Simulation summary

| Compound | Symmetry | Case | Method | Remark | Result |
|---|---|---|---|---|---|
| Au adatom on a freestanding 1T-phase ZrS₂ monolayer | - | - | hybrid DFT (HSE06) | a carrier spreads over the cell; such sites, shapes and spins missed their lab check | net spin moment (charge 0) 1 μB; distance from the Au atom to its nearest neighbour, S (charge 0) 2.27 Å; height of the Au atom above the sheet's outer atomic plane (charge 0) 0.72 Å; Bader charge of the Au atom (charge 0) 0.07 e |
| CH₃C(CH)OH(ads) → CH₃C(C)OH(ads) + H(ads) on the Rh(111) surface | - | - | harmonic transition-state theory on r2SCAN+rVV10//rev-vdW-DF2 | the same calculation in rev-vdW-DF2 missed its lab check on barriers; the slab's lower magnetic state isn't used | log10 of the forward rate constant in s⁻¹ (200 °C) 12.5; log10 of the forward rate constant in s⁻¹ (300 °C) 12.8; log10 of the forward rate constant in s⁻¹ (400 °C) 12.9; log10 of the backward rate constant in s⁻¹ (300 °C, per site at unit coverages) 6.9 |
| CH₃CH₂CH₂CH₂* → CH₃CH₂CH₂CH* + H* on C49 TiSi₂(021) (Si-terminated, a < c < b setting) | - | - | optB88-vdW//rev-vdW-DF2 | not checked against measurements | reaction energy (each species adsorbed separately) 0.46 eV |
| gaseous MoCl(CO)5⁺ | - | triplet, cation of: pentacarbonylchloromolybdenum | ωB97X-D3(BJ) | - | lowest Hirshfeld spin population on one carbonyl ligand 0.06; highest Hirshfeld spin population on one carbonyl ligand 0.19 |
| ScAl₇N₈ | #8 | Asᵢ defect, alloy with an ordered atomic arrangement | hybrid DFT (HSE06) | a lower state may be missing; this method missed its lab check on levels | emission width at 300 K (electron capture at charge +1) 0.60 eV |
| surface-bound Al(N(CH₃)₂)Br₂ on the (110) facet of gamma-phase TiAl terminated by aluminum atoms | - | - | r2SCAN+rVV10//rev-vdW-DF2 | the same calculation in rev-vdW-DF2 missed its lab check on binding energies; the slab's lower magnetic state isn't used | harmonic free energy of adsorption at 10 Pa (200 °C) -1.22 eV; harmonic free energy of adsorption at 10 Pa (300 °C) -0.93 eV; harmonic free energy of adsorption at 10 Pa (400 °C) -0.64 eV |
| first intermediate in the aqueous cleavage of the Si-O bond of Si(OH)3-OGa(OH)2(H2O) (a cluster model of a silicate of Ga) by acid hydrolysis with H3O⁺ | - | 3 further explicit waters, etchant at 1 mol/L, associative path; at this point: adduct | ωB97M-V/SMD//B3LYP-D4 | - | Si-O Wiberg bond order (bond to the leaving group) 0.51; intrinsic atomic orbital charge on the central Si 1.90 e; intrinsic atomic orbital charge on the leaving O -0.84 e |
| gaseous TaCl3 | - | name: tantalum trichloride | binary-encounter-Bethe (BEB) theory on Hartree-Fock orbitals with an ωB97M-V threshold | not checked against measurements; Hartree-Fock's electronic state may differ from DFT's; a ground state's spin is unsure; spin-contaminated | electron-impact ionization rate coefficient (Maxwellian electrons, kT = 2 eV) 5.8e-16 m³/s; electron-impact ionization rate coefficient (Maxwellian electrons, kT = 3 eV) 3.7e-15 m³/s; electron-impact ionization rate coefficient (Maxwellian electrons, kT = 5 eV) 2.1e-14 m³/s; electron-impact ionization rate coefficient (Maxwellian electrons, kT = 10 eV) 1e-13 m³/s |